First-principles data

A neutral Te vacancy (site 3 of 5) in MgZn4Te5 (space group Cm) (30-atom cell, from the pure elements) was studied in r²SCAN, where its formation energy equals 3.48 eV.
A neutral vacancy on the Se sublattice (site 1 of 3) in ordered GaTe0.25Se0.75 (space group P3m1) (32-atom host supercell, chemical potentials taken from the elemental phases) was studied in GGA-PBEsol (remark: doubtful: it includes the strain energy of another functional's geometry), where its formation energy equals 3.04 eV.